[B3LYP] trigonal PbZn5Se4Te2 (P3m1), lattice parameters set to PbCd5Se4Te2 values (remark: doubtful: a control may not isolate what it is meant to, or may not be quite as described): theoretical smallest direct gap = 0.644 eV